compound  symmetry  case  theory  remark  result
a-SiO2 with 4.1 surface OH sites per nm²  -  band of the symmetric C-H stretch of CH3 bonded to N (2 modes per cell) at the reacting site before the step O-H* + O-SiMe2(NMe2)* → (O)2SiMe2* + HNMe2 (earlier: SiMe2(NMe2)2 binds at O-H and loses NMe2 as HNMe2), A_cell = 1.5 nm²  DFT-PBEsol  such values missed their lab check in r2SCAN+rVV10; one small patch, and a learned potential made the glass  harmonic wavenumber (intensity-weighted mean) 2908 cm-1
diamond cubic Si  Fd-3m  C on Si's site next to interstitial H, charge -1, C3v symmetry, local vibrational mode: the 3rd highest of 4, 2-fold degenerate  HSE06 at r²SCAN's lattice  -  harmonic wavenumber (64-site cell, one k-point) 688 cm-1
beta-Si3N4  P63/m  C on N's site next to C on Si's site, charge -3, C1 symmetry, local vibrational mode: the 2nd highest of 2 found about its light atoms, in a phonon gap  RPBE at r²SCAN's lattice  its lab check passed, but had no case like this; further local modes may be missing; may lie within the host's longitudinal optical band  harmonic wavenumber 761 cm-1
(-111)-oriented monoclinic HfO2 with a bare surface  -  band of the antisymmetric Hf-O stretch of O bonded to three Hf (mixed with the skeletal bend at Hf bonded to seven O; one mode per cell) at the reacting site after the step HfCl4 → HfCl3* + Cl*, A_cell = 1.3 nm²  r²SCAN+rVV10  such values missed their lab check in r2SCAN+rVV10; the product may have lower forms  harmonic wavenumber 698 cm-1
surface-hydroxylated α-Al2O3(0001) with bridge-bonded OH at an areal density of 15.3 nm⁻²  -  band of the O-H stretch of hydrogen-bonded OH bonded to two Al (2 modes per cell) at the reacting site before the step O-H* + HfCl4 → O-HfCl3* + HCl, A_cell = 1.4 nm²  rev-vdW-DF2  such values missed their lab check in r2SCAN+rVV10  harmonic wavenumber (intensity-weighted mean) 3428 cm-1